DFT results

formula & system & functional & remark & standard deviation (1σ) of the O K-edge absorption centroid shift over 16 sites [eV] & shift of the centroid of the O K-edge absorption (relative to the same atom without the defect, mean over the 3 sites where it's bonded to 2 In) [eV] & defect-induced shift of the O K-edge XANES centroid for the same atom (mean of the 5 sites with 2 In + 1 Zn coordination) [eV] & shift of the centroid of the O K-edge absorption (relative to the same atom without the defect, mean over the 5 sites where it's bonded to 3 In) [eV] \\
\hline
a-In–Ga–Zn–O with cation ratio In:Ga:Zn = 4:1:1 & hydroxyl's O at interstitial H (charge +1) & LAK with a full core hole on r²SCAN geometries & such values missed their lab check; a learned potential made the glass; some sites aren't minima in HSE06; some sites include a lasting rearrangement of the glass & 0.21 & 1.13 & 1.11 & 1.05 \\